| Formula | Case | Functional | Oxygen-17 hyperfine interaction tensor eigenvalue closest to zero [MHz] | Intermediate-magnitude principal value of the ¹⁷O hyperfine tensor [MHz] | ¹⁷O A-tensor eigenvalue of largest magnitude [MHz] | Core-polarisation term of the isotropic ¹⁷O HFCC [MHz] |
|---|---|---|---|---|---|---|
| low quartz (silicon dioxide) | P-on-O substitution (P<sub>O</sub>), charge 0, spin 1/2, about C1 symmetry, nucleus: O with 2 Si at 1.61 Å, 3.13 Å from the atom with the most spin | HSE06 hybrid DFT | -0.50 | -0.53 | -11.2 | 2.74 |